Calculated properties

- AgTl2VCl6, (10-10) film, about 12 Å thick (on the ordered crystal's own axes): DFT (PBEsol) lattice parameter a 6.463 Å, cell parameter along the b axis 6.876 Å, mean nearest-neighbour (NN) spacing 2.533 Å, geometric thickness (center to center of the outermost atoms) 9.782 Å
- YSc3In2N6 in No. 10, neutral antisite scandium on the indium sublattice (Sc_In), 24-atom cell, μi = μi(pure element): DFT (PBEsol) E_f -4.49 eV
- Ga2SeS in No. 187, substitutional mercury impurity at the gallium site (Hg_Ga) (site 2 of 4), site fraction 1/24: HSE12 computed largest gap near EF 1.458 eV, computed energy gap between occupied and unoccupied states 0.000 eV, highest spin moment of any atom 0.086 μB
- Au8ZnAl2 in P-1, (001) surface, 13.2 Å film: HSE06 hybrid DFT electron work function 4.85 eV
- Sc3PdNi2 in P4/mmm, (110) surface, 4.5 Å film: DFT (PBEsol) density of states N(E) averaged over approximately EF ± 0.2 eV 0.772 states/eV per atom
- Zn6S5Se in No. 21: M06-2X computed largest gap near EF 5.769 eV, computed energy gap between occupied and unoccupied states 5.769 eV
- InAuZrTe3(010) surface in No. 11, 8.1-Å-thick slab: r2SCAN meta-GGA computed lowest direct bandgap 0.902 eV
- AgTeI(110) surface in No. 12, 11.7-Å-thick slab: HISS+SOC (remark: doubtful: it includes the strain energy of another functional's geometry) surface energy σ 0.31 J/m²
- CaPdNiP2 in No. 119: MS-B86bl density of states N(E) averaged over approximately EF ± 0.2 eV 0.421 states/eV per atom
- MgMnAu2, (110) film, about 9 Å thick, with Zn for the outermost Mg: DFT (PBEsol) electron work function 4.56 eV
- Cu2Al3 in No. 164, substitutional germanium impurity at the aluminum site (Ge_Al) (6-fold site), site fraction 1/18: r2SCAN+SOC density of states N(E) averaged over approximately EF ± 0.4 eV 0.246 states/eV per atom
- Mo3VS6Se2 in No. 8, neutral molybdenum vacancy (Vac_Mo) (next to 2 S and 4 Se), calculated in a cell of 24 atoms: rVV10 (remark: doubtful: the cell, or its vacuum, may be too small for this result) density of states N(E) averaged over approximately EF ± 0.4 eV 0.471 states/eV per atom
- SrRuSi3(100) surface in No. 107, 4.2-Å-thick slab: HSEsol density of states N(E) averaged over approximately EF ± 0.2 eV 0.535 states/eV per atom
- RbBi2Br7(110) surface in No. 2, 12.7-Å-thick slab: r2SCAN meta-GGA EA 3.22 eV
- AgIn2 in Fm-3m, neutral In-on-Ag antisite, 24-atom cell: DFT (PBEsol) (remark: doubtful) density of states N(E) averaged over approximately EF ± 0.4 eV 0.381 states/eV per atom
- Cr4FeAl6 in Immm: DFT (PBEsol) (remark: not the ground state) net magnetic moment μ 0.97 μB/atom